Simulation summary

When Hf on W's site in free-standing monolayer 2H-WSe2 is calculated with HSE (remark: such sites, shapes and spins missed their lab check), the d(Hf–Se) to the nearest neighbour at q = +1 is 2.62 Å, the Bader charge on Hf (q = +1) is 1.90 e, the d(Hf–Se) to the nearest neighbour at q = 0 is 2.61 Å, the Bader charge on Hf (q = 0) is 1.88 e, the total spin moment, charge state -1 is 1 μ_B and the d(Hf–Se) to the nearest neighbour at q = -1 is 2.59 Å. We ran DD-RSH-CAM on the Hf<sub>As</sub> defect in alpha-As<sub>2</sub>Se<sub>3</sub> (Wyckoff position 4e, coordinated by 3 Se at 2.42 Å on average) and found that its Hf–Se nearest-neighbour bond length for charge +1 is 2.52 Å, its Hf off-site displacement, q = +1 is 0.63 Å, its Hf–Se nearest-neighbour bond length for charge 0 is 2.60 Å, its Hf off-site displacement, q = 0 is 0.73 Å, its Hf–Se nearest-neighbour bond length for charge -1 is 2.61 Å and its Hf off-site displacement, q = -1 is 0.68 Å. When the Hf<sub>Ge</sub> defect in alpha-GeSe is calculated with r2SCAN+rVV10, the Hf–Se nearest-neighbour bond length for charge +2 is 2.71 Å, the Hf off-site displacement, q = +2 is 0.70 Å, the Hf–Se nearest-neighbour bond length for charge +1 is 2.65 Å and the Hf off-site displacement, q = +1 is 0.51 Å. When Hf on Cd's site in wurtzite CdSe (space group P63mc) is calculated with HSE, the Hf–Se nearest-neighbour bond length for charge +2 is 2.54 Å and the Hf off-site displacement, q = +2 is 0.03 Å.